orthorhombic Ni3O4 (Cmmm, #65) | r²SCAN | ρ_calc 5.84 g/cm3 | energy relative to the most stable decomposition products 10 meV per atom | cohesive energy Ec 4.73 eV per atom
tetragonal TaNb2W2 (I4/mmm, #139) | r²SCAN (remark: 44% if the elements aren't told apart) | area fraction of the dominant facet family in the Wulff shape 26 %
hexagonal SrAcIn (11-22) (P6_3/mmc, #194) | r²SCAN | surface energy γ 0.75 J m⁻²
orthorhombic CdGa4Sb4Se (Imm2, #44) | r²SCAN | ρ_calc 5.51 g/cm3 | energy relative to the most stable decomposition products 27 meV per atom | cohesive energy Ec 2.82 eV per atom